BEEF-vdW run on W2TiMoTe8 [No. 187], V_W^0, relative to the pure elements, supercell of 36 atoms (remark: doubtful: it includes the strain energy of another functional's geometry) finished: E_form = 2.73 eV
r²SCAN+SOC run on Mo4Cr [No. 87], Mo_Cr^0, supercell size: 25 atoms, chemical potential limit: Mo-rich (remark: doubtful: it includes the strain energy of another functional's geometry) finished: E_form = 0.11 eV
MACE-MPA-0 (machine-learned potential) run on Ti2CoCuAl4 [No. 166], V_Al^0 (8-fold site), relative to the pure elements, supercell of 32 atoms finished: E_form = -1.06 eV
vdW-DF-C09 run on Co6AlGe [No. 123], V_Co^0 (site 3 of 3), relative to the pure elements, supercell of 32 atoms (remark: doubtful: it includes the strain energy of another functional's geometry) finished: E_form = 0.53 eV
AM05 run on Pb7SnS8 [No. 123], V_Pb^0 (site 1 of 4), relative to the pure elements, supercell of 32 atoms (remark: doubtful: a reported test of magnetic order or of stability may not show what is said of it) finished: E_form = 2.06 eV
HSE run on Zr5AlSb3 [P63/mcm], neutral Sb-on-Al antisite, 36-atom cell, from the pure elements (remark: doubtful: it includes the strain energy of another functional's geometry) finished: E_form = -0.08 eV
r²SCAN+D3(BJ) run on TaPt2SSe5 [No. 156], Ta_i^0, relative to the pure elements, supercell of 36 atoms finished: E_form = 0.47 eV
GGA-PBEsol run on Mg3ZnSn2O8 [Imm2], neutral Mg interstitial, 28-atom cell, from the pure elements finished: E_form = 1.54 eV
PET-MAD-S 1.6 (machine-learned potential) run on Mg4Bi3 [I-43d], neutral Mg-on-Bi antisite, 28-atom cell, Bi-rich finished: E_form = 1.97 eV
MACE-MPA-0 (machine-learned potential) run on Au4In3Sn2Sb [No. 156], Sn_Au^0 (next to 1 Au, 1 In and 6 Sn), relative to the pure elements, supercell of 30 atoms finished: E_form = 0.66 eV
GGA-PBEsol run on MgCe2Si2 [No. 127], Si_Mg^0, relative to the pure elements, supercell of 30 atoms finished: E_form = 0.19 eV
r²SCAN run on Cd6SnO8 [No. 225], H_i^0, relative to the pure elements, supercell of 30 atoms (remark: doubtful) finished: E_form = 0.26 eV